Calculated properties

r2SCAN meta-GGA predicts that AuAg$_2$Cu$_2$In$_7$ [P2, #3] ((001) biaxial strain, ε = -2%) has a density of states within about 0.4 eV of the Fermi energy of 0.333 states/eV per atom and a half-trace of the in-plane stress tensor (compression negative) of -1.189 GPa.
DFT-LDA predicts that Ta$_2$WCo$_9$ [P-3m1, #164] has a density of states within about 0.4 eV of the Fermi energy of 1.012 states/eV per atom.
GGA-PBEsol gives Ta$_4$MnS$_8$ [P6$_3$/mmc, #194] (+4.5% shear, axes [1-100] and [11-20]) (remark: not the ground state) a density of states within about 0.4 eV of the Fermi energy of 0.384 states/eV per atom, a spin polarisation in the vicinity of the Fermi level of 24.53 %, a maximum local spin moment of 3.182 μB, an E$_{strained}$ − E$_{unstrained}$ of 8.332 meV/atom and a tangential stress of 3.502 GPa. As measured, unstrained Mn0.25TaS2 (alloy) has an ordered moment of 4.2 μB (for Mn, 4.2 K).
GGA-PBEsol predicts that MnTe [Cmcm, #63] (+2.4% [010] uniaxial strain, lateral dimensions fixed) has a density of states within about 0.4 eV of the Fermi energy of 0.654 states/eV per atom, a maximum local spin moment of 3.478 μB, an E$_{strained}$ − E$_{unstrained}$ of 2.426 meV/atom and an axial stress under uniaxial loading (tensile positive) of 2.149 GPa. Experiment gives unstrained MnTe (NiAs type, P63/mmc) an ordered moment of 5 μB (for Mn).
GGA-PBEsol predicts that MnOTe [Imm2, #44] has a density of states within about 0.4 eV of the Fermi energy of 0.457 states/eV per atom and a maximum local spin moment of 2.848 μB.
PBE+D3(BJ) predicts that Sn$_5$SSe$_5$Te$_4$ [P3m1, #156] (remark: doubtful: the average over energy may be far from the value at the Fermi level itself, and can even change the other way) has a density of states within about 0.4 eV of the Fermi energy of 0.373 states/eV per atom.
GGA-PBEsol predicts that WMo3N4 [P63mc] (+2% biaxial strain in the (0001) plane, other dimensions held) has a density of states within about 0.4 eV of the Fermi energy of 0.401 states/eV per atom, an E$_{strained}$ − E$_{unstrained}$ of 18.70 meV/atom and a half-trace of the in-plane stress tensor (compression negative) of 14.27 GPa.
PW91 gives CoNiSi4 [R-3m] (+3% biaxial strain in the (10-10) plane) a density of states within about 0.4 eV of the Fermi energy of 0.247 states/eV per atom.
PBE+D3(BJ) predicts that TaPt4S10 [C2/m] (-3% biaxial strain in the (100) plane) (remark: doubtful) has a density of states within about 0.4 eV of the Fermi energy of 0.259 states/eV per atom.
DFT-LDA predicts that Pb$_4$MoWCr$_2$O$_{12}$ [I4/mmm, #139] (remark: not the ground state) has a density of states within about 0.4 eV of the Fermi energy of 0.288 states/eV per atom, a spin polarisation in the vicinity of the Fermi level of 13.51 % and a maximum local spin moment of 2.332 μB.
r2SCAN meta-GGA predicts that ZrTi$_3$Si$_8$ [Amm2, #38] (uniaxial strain ε = +1.5% along [100]) (remark: doubtful: the average over energy may be far from the value at the Fermi level itself, and can even change the other way) has a density of states within about 0.4 eV of the Fermi energy of 0.262 states/eV per atom.
MS2 gives cubic perovskite SrCoO$_3$ (non-spin-polarized) (remark: doubtful) a density of states within about 0.4 eV of the Fermi energy of 0.926 states/eV per atom.
GGA-PBE gives HfReS$_2$Te$_2$ [Imm2, #44] ((001) biaxial strain, ε = -2%) a density of states within about 0.4 eV of the Fermi energy of 0.446 states/eV per atom, an E$_{strained}$ − E$_{unstrained}$ of 5.492 meV/atom and a half-trace of the in-plane stress tensor (compression negative) of -1.867 GPa.
DFT-LDA predicts that Nb3WO8 [Cmmm] (+2% biaxial strain in the (010) plane, other dimensions held) has a density of states within about 0.4 eV of the Fermi energy of 0.492 states/eV per atom.
vdW-DF-cx predicts that WMoN$_2$ [P-6m2, #187] (ordered, space group P-6m2, 6% unlike pairs) has a density of states within about 0.4 eV of the Fermi energy of 0.460 states/eV per atom.
PBE+D3(BJ) gives Hf$_3$V$_2$Se$_6$Te$_4$ [P3m1, #156] a density of states within about 0.4 eV of the Fermi energy of 0.433 states/eV per atom, a spin polarisation in the vicinity of the Fermi level of 42.64 % and a maximum local spin moment of 1.248 μB.
GGA-PBEsol gives Nb$_3$W$_3$Co$_6$Pt [Cm, #8] a density of states within about 0.4 eV of the Fermi energy of 1.059 states/eV per atom.
MS2 predicts that spinel V$_2$AlO$_4$ [Fd-3m, #227] (+6.75% shear, axes [110] and [001]) has a density of states within about 0.4 eV of the Fermi energy of 0.586 states/eV per atom.
GFN1-xTB (tight binding) predicts that Mo3ReS8 [Pmm2] (+0.5% uniaxial strain along [010]) (remark: doubtful: it relaxed to a cell whose proportions differ from the given one's by over 8%) has a density of states within about 0.4 eV of the Fermi energy of 0.229 states/eV per atom, an E$_{strained}$ − E$_{unstrained}$ of 0.098 meV/atom and an axial stress under uniaxial loading (tensile positive) of 0.388 GPa.
DFT-LDA gives VW3S7Se [P3m1] a density of states within about 0.4 eV of the Fermi energy of 0.226 states/eV per atom.
PBE+U gives K4CrPtF12 [R-3m] (remark: doubtful) a density of states within about 0.4 eV of the Fermi energy of 0.283 states/eV per atom.
GGA-PBEsol predicts that InAgO [Cmme] has a density of states within about 0.4 eV of the Fermi energy of 0.129 states/eV per atom and a maximum phonon frequency at Γ (simulation cell) of 427.2 1/cm.
SCAN gives Si5C7 [Amm2] (at 1 GPa) a density of states within about 0.4 eV of the Fermi energy of 0.230 states/eV per atom.
GGA-PBE gives Ta$_5$Ge$_3$ [I4/mcm, #140] ((001) biaxial strain, ε = +1.2%) a density of states within about 0.4 eV of the Fermi energy of 0.381 states/eV per atom.